Calculated properties

Task: estimate the scalar-relativistic LDA result for the isolated neutral Ni–Tl diatomic system (zero of energy at infinitely separated atoms, lowest electronic state obtained) (remark: not checked against measurements; lacks spin-orbit coupling, which matters here).
Answer: potential energy of interaction with the atoms 1.6 Å apart 9.068 eV, potential energy of interaction with the atoms 1.8 Å apart 1.372 eV, potential energy of interaction with the atoms 2 Å apart -1.579 eV and potential energy of interaction with the atoms 2.2 Å apart -2.574 eV